DFT results

At the DFT-HSE06 level, Si substituting for C in Lu3TlC [Pm-3m] (1 in 8) (remark: doubtful) shows an average DOS within approximately ±0.4 eV of the Fermi level of 0.129 states/eV per atom.
According to DFT-r2SCAN, the neutral tantalum vacancy (next to 4 Nb and 4 Ta) in ordered Ta0.75Nb0.25 [P4/mmm] (32-atom cell) (remark: doubtful) has an average DOS within approximately ±0.4 eV of the Fermi level of 1.153 states/eV per atom.
At the DFT-r2SCAN level, a tin-on-platinum substitution in Cr3Si-type Mo3Pt (1 in 8) shows an average DOS within approximately ±0.4 eV of the Fermi level of 0.902 states/eV per atom.
According to DFT-PBEsol, a phosphorus-on-nitrogen substitution (site 1 of 3) in ScHf4N5 [C2/m] (1 in 15) has an average DOS within approximately ±0.4 eV of the Fermi level of 0.278 states/eV per atom.
At the rMS-RPBEl level, the neutral vanadium vacancy in VMo5Ge2 [P-4m2] (32-atom cell) shows an average DOS within approximately ±0.4 eV of the Fermi level of 0.537 states/eV per atom.
According to r²SCAN+SOC, a phosphorus-on-sulfur substitution in Sc5Sb3S [P-31m] (1 in 6) has an average DOS within approximately ±0.4 eV of the Fermi level of 0.683 states/eV per atom.
According to DFT-r2SCAN, Hf substituting for Sb in Cu3SbS4 [Pmn21] (1 in 4) has an average DOS within approximately ±0.4 eV of the Fermi level of 0.347 states/eV per atom.
According to DFT-HSE06, neutral oxygen at an interstitial site in TaCuAl6 [P4/mmm] (32-atom cell) has an average DOS within approximately ±0.4 eV of the Fermi level of 0.377 states/eV per atom.
At the DFT-r2SCAN level, ordered In3Se1.5S2.5 [R3m] shows an average DOS within approximately ±0.4 eV of the Fermi level of 0.323 states/eV per atom.
At the DFT-r2SCAN level, NbSn2Te3SSe2 [Cm] shows an average DOS within approximately ±0.4 eV of the Fermi level of 0.317 states/eV per atom.
According to DFT-r2SCAN, a cadmium-on-silver substitution (site 2 of 2) in Ag2La4HgSn [Pmmm] (25% Cd) has an average DOS within approximately ±0.4 eV of the Fermi level of 0.948 states/eV per atom.
According to DFT-PBEsol, the neutral iridium vacancy (4-fold site) in SrIr2In2 [P4/nmm] (30-atom cell) has an average DOS within approximately ±0.4 eV of the Fermi level of 0.480 states/eV per atom.